* the reaction CH3C(CH)C(CH2)(CH3)O* → CH3C(C)C(CH2)(CH3)O* + H* on Ru(0001): rev-vdW-DF2 r(C···H) of the scissile bond in the transition structure 1.52 Å, rigid-slab imaginary frequency at the first-order saddle point, given as a positive number 766 cm⁻¹, net adsorbate charge at the transition state from Bader analysis -1.15 e, ZPE correction to the forward barrier -0.09 eV
* bond-breaking step that turns adsorbed CH₃CH₂CH₂ into adsorbed CH₃CH₂CH plus hydrogen adatom on N/Ti-terminated TiN(100): rev-vdW-DF2 r(C···H) of the scissile bond in the transition structure 1.84 Å, rigid-slab imaginary frequency at the first-order saddle point, given as a positive number 577 cm⁻¹, net adsorbate charge at the transition state from Bader analysis -0.12 e, ZPE correction to the forward barrier -0.10 eV
* splitting of cyclo[CH₂CH₂CH₂CH₂CH₂CH₂] into cyclo[CH₂CH₂CH₂CH₂CH₂CH] and atomic hydrogen on silicon-terminated tetragonal WSi₂(112) (all species adsorbed): rev-vdW-DF2 r(C···H) of the scissile bond in the transition structure 1.56 Å, rigid-slab imaginary frequency at the first-order saddle point, given as a positive number 1241 cm⁻¹, net adsorbate charge at the transition state from Bader analysis -0.43 e, ZPE correction to the forward barrier -0.16 eV
* the reaction iPr-amd* → CH3CH(CH2)NC(CH3)NCH(CH3)CH3* + H* on Al/Co-terminated CoAl(110), iPr-amd: N,N'-diisopropylacetamidinate: rev-vdW-DF2 (remark: the program warned about an electronic state) r(C···H) of the scissile bond in the transition structure 1.45 Å, rigid-slab imaginary frequency at the first-order saddle point, given as a positive number 916 cm⁻¹, net adsorbate charge at the transition state from Bader analysis -1.47 e, ZPE correction to the forward barrier -0.15 eV
* the reaction CH3CHO* → CH3CO* + H* on Al/Rh-terminated RhAl(110): rev-vdW-DF2 r(C···H) of the scissile bond in the transition structure 1.52 Å, rigid-slab imaginary frequency at the first-order saddle point, given as a positive number 626 cm⁻¹, net adsorbate charge at the transition state from Bader analysis -0.76 e, ZPE correction to the forward barrier -0.15 eV
* loss of one H atom from adsorbed CH₃CH(CH₃)NCHC to the surface, forming CH₃C(CH₃)NCHC* and H*, on Si-terminated NiSi₂(111): rev-vdW-DF2 r(C···H) of the scissile bond in the transition structure 1.78 Å, rigid-slab imaginary frequency at the first-order saddle point, given as a positive number 628 cm⁻¹, net adsorbate charge at the transition state from Bader analysis -1.82 e, ZPE correction to the forward barrier -0.19 eV
* loss of one H atom from adsorbed CH₂CH to the surface, forming CH₂C* and H*, on Al-terminated Al₃Ti(110): rev-vdW-DF2 r(C···H) of the scissile bond in the transition structure 1.73 Å, rigid-slab imaginary frequency at the first-order saddle point, given as a positive number 378 cm⁻¹, net adsorbate charge at the transition state from Bader analysis -2.22 e, ZPE correction to the forward barrier -0.15 eV
* the reaction CoCp(CO)2* → Co(cyclo[CCHCHCHCH])(CO)2* + H* on Si-terminated CoSi2(111) precovered with 16.1 Si per nm², 1.49 nm² cell: rev-vdW-DF2 (remark: the barrier may be too high, as the path starts above the reactants' lowest state; the barrier may be too low, as DFT didn't follow the whole path) r(C···H) of the scissile bond in the transition structure 1.60 Å, rigid-slab imaginary frequency at the first-order saddle point, given as a positive number 656 cm⁻¹, net adsorbate charge at the transition state from Bader analysis -0.87 e, ZPE correction to the forward barrier -0.19 eV
* bond-breaking step that turns adsorbed CH₃N(CH)CH₂ into adsorbed CH₃N(CH)CH plus hydrogen adatom on Al/Ir-terminated IrAl(110): rev-vdW-DF2 r(C···H) of the scissile bond in the transition structure 1.52 Å, rigid-slab imaginary frequency at the first-order saddle point, given as a positive number 845 cm⁻¹, net adsorbate charge at the transition state from Bader analysis -0.56 e, ZPE correction to the forward barrier -0.14 eV
* scission of CH₃CH(CH)CH₃* into CH₃CH(C)CH₃* and H* on γ-TiAl(110) terminated by Al: rev-vdW-DF2 r(C···H) of the scissile bond in the transition structure 1.64 Å, rigid-slab imaginary frequency at the first-order saddle point, given as a positive number 911 cm⁻¹, net adsorbate charge at the transition state from Bader analysis -2.02 e, ZPE correction to the forward barrier -0.14 eV
* the reaction CH2CHCH2* → CH2CHCH* + H* on Ir(111): rev-vdW-DF2 r(C···H) of the scissile bond in the transition structure 1.47 Å, rigid-slab imaginary frequency at the first-order saddle point, given as a positive number 730 cm⁻¹, net adsorbate charge at the transition state from Bader analysis -0.18 e, ZPE correction to the forward barrier -0.14 eV
* H-transfer step from adsorbed CHC to the Mo(111) surface, CHC* → C2* + H*: rev-vdW-DF2 r(C···H) of the scissile bond in the transition structure 1.50 Å, rigid-slab imaginary frequency at the first-order saddle point, given as a positive number 1012 cm⁻¹, net adsorbate charge at the transition state from Bader analysis -1.73 e, ZPE correction to the forward barrier -0.11 eV
* H-transfer step from adsorbed CHC to the Co(0001) surface, CHC* → C2* + H*: rev-vdW-DF2 r(C···H) of the scissile bond in the transition structure 1.69 Å, rigid-slab imaginary frequency at the first-order saddle point, given as a positive number 852 cm⁻¹, net adsorbate charge at the transition state from Bader analysis -0.97 e, ZPE correction to the forward barrier -0.15 eV
* the reaction cyclo[CH2CH2CH2CH2CH]* → cyclo[CH2CH2CH2CHCH]* + H* on Si/Ti-terminated Ti5Si3(0001): rev-vdW-DF2 (remark: the program warned about an electronic state) r(C···H) of the scissile bond in the transition structure 1.74 Å, rigid-slab imaginary frequency at the first-order saddle point, given as a positive number 547 cm⁻¹, net adsorbate charge at the transition state from Bader analysis -1.09 e, ZPE correction to the forward barrier -0.19 eV
* the reaction cyclo[CH2CH2CH2CH2CH]* → cyclo[CH2CH2CH2CHCH]* + H* on Ni/Si-terminated NiSi(111): rev-vdW-DF2 r(C···H) of the scissile bond in the transition structure 1.99 Å, rigid-slab imaginary frequency at the first-order saddle point, given as a positive number 403 cm⁻¹, net adsorbate charge at the transition state from Bader analysis -0.73 e, ZPE correction to the forward barrier -0.18 eV
* the reaction cyclo[CCHCHCHCH]* → cyclo[CCCHCHCH]* + H* on Si-terminated ZrSi2(021) (axes c < a < b): rev-vdW-DF2 r(C···H) of the scissile bond in the transition structure 1.52 Å, rigid-slab imaginary frequency at the first-order saddle point, given as a positive number 1017 cm⁻¹, net adsorbate charge at the transition state from Bader analysis -1.91 e, ZPE correction to the forward barrier -0.23 eV